When monoclinic Sr2TaNbF14 (Pm) (under biaxial strain of +0.75% in the (001) plane) is calculated with hybrid DFT (HSE06), the calculated Eg is 6.94 eV. When Al4P2AsSb (R3m) (+1.5% biaxial strain in the (0001) plane) is calculated with DFT-PBEsol, the lowest zone-center optical phonon frequency (negative if imaginary) is 49.86 cm-1, the isotropic average of the lattice thermal conductivity tensor at 300 K is 23.14 W/(m·K), the κL (⊥ c, 300 K) is 29.47 W/(m·K) and the directionally averaged lattice thermal conductivity at 300 K without isotope scattering is 23.30 W/(m·K). When tetragonal MgHgS2 (P-4m2) (4 GPa) is calculated with DFT-PBEsol (remark: without LO-TO splitting), the highest-frequency Γ mode without LO–TO splitting is 391 cm-1. When iridarsenite (iridium diarsenide) is calculated with PET-OMat-S (machine-learned potential), the isotropic average of the lattice thermal conductivity tensor at 300 K is 26.83 W/(m·K) and the directionally averaged lattice thermal conductivity at 300 K without isotope scattering is 26.94 W/(m·K). When Ru2Ir (P63/mmc) is calculated with WC, the DOS within ~0.2 eV of EF is 0.813 states/eV per atom. When hexagonal YNiAs (P-6m2) is calculated with hybrid DFT (HSE06), the formation energy per atom is -1.24 eV/atom. When cubic BaSrNb2O6 (Fm-3m) (5 GPa) is calculated with DFT-PBEsol (remark: without LO-TO splitting), the highest-frequency Γ mode without LO–TO splitting is 775 cm-1. We ran DFT-PBEsol on cubic magnesium dioxide (Pa-3) (under biaxial strain of -3% in the (001) plane) and found that its E_strain is 17.35 meV/atom and its mean biaxial stress (tension positive) is -9.878 GPa. When ilmenite zinc tin trioxide (+2.4% uniaxial deformation along [0001]) is calculated with DFT-PBEsol, the E_strain is 3.433 meV/atom and the axial stress under uniaxial loading (tensile positive) is 4.038 GPa. We ran mBEEF on monoclinic Ga3N2Sb (Cm) (remark: doubtful: it includes the strain energy of another functional's geometry) and found that its formation energy per atom is -0.13 eV/atom. When InGa2P2As (I-4m2) is calculated with DD-RSH-CAM, the calculated minimum vertical band gap is 1.515 eV. When hexagonal SrPd5 (P6/mmm) is calculated with DFT-PBEsol, the DOS within ~0.4 eV of EF is 0.843 states/eV per atom and the largest normal-mode wavenumber at the simulation cell's Brillouin-zone center is 255.3 cm-1. We ran PET-OMAD-S (machine-learned potential) on cubic Ti6PdCu (Pm-3) and found that its longitudinal wave velocity of the polycrystalline aggregate is 5.607 km/s, its transverse acoustic velocity vT in polycrystalline form is 2.966 km/s and its ΘD (elastic) is 398.1 K. We ran DFT-PBEsol on cubic Li2AuGe (F-43m) and found that its e-ph coupling constant is 0.479 and its electron mean free path at 300 K is 9.276 nm. When monoclinic MgInAlSe2S2 (C2) is calculated with DFT-PBEsol, the Voigt–Reuss–Hill shear modulus is 16.66 GPa, the Young's modulus E in the Hill approximation is 42.87 GPa, the largest normal-mode wavenumber at the simulation cell's Brillouin-zone center is 437.6 cm-1, the mixing energy relative to MgInAlSe4 and MgInAlS4 in the I-4 structure is 2.001 meV/atom, the VRH Poisson's ratio is 0.287 and the longitudinal wave velocity of the polycrystalline aggregate is 3.894 km/s. We ran DFT (r2SCAN) on rhombohedral Hf2GaC (R-3m) (+0.75% uniaxial deformation along [11-20]) and found that its unit-cell parameter c is 20.74 Å, its mass per unit volume is 11.25 g cm⁻³, its nearest-neighbor distance averaged over all atoms is 2.427 Å, its minimum first-shell distance around Hf is 2.266 Å, its longest Hf bond length in the first coordination shell is 2.275 Å and its mean transverse strain ε_trans is -0.165 %. When orthorhombic SrNiPtZn2 (Cmcm) is calculated with DFT-PBEsol (remark: doubtful), the DOS within ~0.2 eV of EF is 0.355 states/eV per atom. We ran hybrid DFT (HSE06) on tetragonal SrAu2Si2 (I4/mmm) (keeping the SrCu2Si2 lattice) and found that its calculated Eg is 0.00 eV. When orthorhombic Ca2MgBiAs (Cmc21) is calculated with DFT (r2SCAN), the me* is 0.34 m₀. We ran DFT (r2SCAN) on triclinic Lu5InWO12 (P1) (remark: doubtful) and found that its me* is 2.29 m₀. When hexagonal V3ZnC2 (P63/mmc) is calculated with DFT (r2SCAN), the mass per unit volume is 6.152 g cm⁻³, the nearest-neighbor distance averaged over all atoms is 2.118 Å, the cell parameter a is 2.930 Å, the unit-cell parameter c is 17.59 Å and the mean bond length between the Zn site and its 12 nearest neighbours is 2.831 Å. When monoclinic Cs2Rb2HFBr2 (P2/m) is calculated with DFT (LDA), the me* is 1.10 m₀. We ran PET-OMat-S (machine-learned potential) on MnInGaTe4 (I-4) (on the lattice of MgInGaTe4) and found that its lowest zone-center optical phonon frequency (negative if imaginary) is 48.99 cm-1. We ran DFT (LDA) on orthorhombic CdMgSTe (Pmm2) (under biaxial strain of -0.75% in the (100) plane) and found that its E_strain is 0.800 meV/atom and its mean biaxial stress (tension positive) is -0.605 GPa.